{"formula": "AsFBr2", "sg": "Cm, No. 8", "xc": "HSE06+D3(BJ)", "remark": "doubtful: it relaxed to a cell whose proportions differ from the given one's by over 8%", "calculated band gap [eV]": 4.26}
{"formula": "GaAl4N2P3", "sg": "I-4m2, No. 119", "xc": "HSE06", "calculated band gap [eV]": 0.63}
{"formula": "Hf2WNi4Ge4 (hafnium tungsten nickel germanide)", "sg": "Immm, No. 71", "xc": "HSE06", "calculated band gap [eV]": 0.00}
{"formula": "antimony", "sg": "Im-3m, No. 229", "case": "at p = 2 GPa", "observed": "Sb (amorphous) at ambient pressure: band gap 0.1 eV", "xc": "HSE06", "calculated band gap [eV]": 0.00}